Simulation summary

Calculations on C4TaV5 [P4/m] with BLYP yield a DOS within ~0.2 eV of EF of 0.544 states/eV per atom.